Within derived from AMSET without the carriers' screening of phonons (r2SCAN's bands fitted to HSE06's, with spin-orbit coupling), and from the phonons' Boltzmann equation (r2SCAN), CuZn$_{2}$AlS$_{4}$ (space group I-42m) is found to have a maximum n-type thermoelectric figure of merit at 900 K (κ$_{L}$ scaled from 300 K) of 0.133.
In$_{6}$WO$_{12}$ (space group R-3) was studied in derived from AMSET without the carriers' screening of phonons (r2SCAN's bands fitted to HSE06's, with spin-orbit coupling), and from the phonons' Boltzmann equation (r2SCAN), where its maximum n-type thermoelectric figure of merit at 900 K (κ$_{L}$ scaled from 300 K) equals 0.1087.
ZnBeSe$_{2}$ (space group I-42d) was studied in derived from AMSET without the carriers' screening of phonons (r2SCAN's bands fitted to HSE06's, with spin-orbit coupling), and from the phonons' Boltzmann equation (r2SCAN+rVV10), where its maximum n-type thermoelectric figure of merit at 900 K (κ$_{L}$ scaled from 300 K) equals 0.272.
Within derived from AMSET without the carriers' screening of phonons (r2SCAN's bands fitted to HSE06's, with spin-orbit coupling), and from the phonons' Boltzmann equation (r2SCAN), Zn5SeS4 (space group I-4m2) is found to have a maximum n-type thermoelectric figure of merit at 900 K (κ$_{L}$ scaled from 300 K) of 0.080.